{"formula": "amorphous In-Ga-Zn oxide (In:Ga:Zn = 3:2:1)", "case": "O atom (bonded to 1 In, 1 Ga and 1 Zn; 3.21 Å from the defect) at an O vacancy holding two H (charge +2; as one H on metal and a hydroxyl; the missing O was bonded to 2 In and 2 Ga; nearest metals Ga at 1.7 Å, In at 2.3 Å, In at 2.4 Å, Ga at 2.6 Å and In at 3.5 Å)", "xc": "r2SCAN", "remark": "not checked against measurements; a learned potential made the glass; without the cell's charged background, about 0.2 eV higher per unit of positive charge; with the core hole its sign may differ", "initial-state contribution to the O 1s binding energy shift from the average over O atoms in the defect-free film [eV]": 0.01, "initial-state O 1s core-level binding energy shift relative to the same atom in the defect-free structure [eV]": 0.21}
{"formula": "amorphous mixed oxide of indium, gallium and zinc in the atomic proportions 2:1:2", "case": "interstitial H (charge -1; with two electrons trapped on metals)", "xc": "r2SCAN", "remark": "not checked against measurements; a learned potential made the glass; without the cell's charged background, about 0.2 eV higher per unit of positive charge; with the core hole its sign may differ; most sites may ionize in a larger cell; some sites aren't minima in HSE06; most sites include a lasting rearrangement of the glass; most sites are probably less stable than at charge +1", "mean of 30 per-site averages of the initial-state O 1s XPS binding energy shift for non-hydroxyl oxygen within 4 Å of the defect, with respect to the same atoms in its absence [eV]": -0.05, "initial-state O 1s core-level shift (CLS) in binding energy, averaged over non-OH O within a 4 Å radius of the defect versus the same atoms in the pristine host, lowest among 30 defect sites [eV]": -0.17, "initial-state O 1s core-electron binding energy shift (ΔCEBE) from the same atoms in the defect-free host, averaged over non-hydroxyl O within 4 Å of the defect, maximum of 30 sites sampled [eV]": 0.24}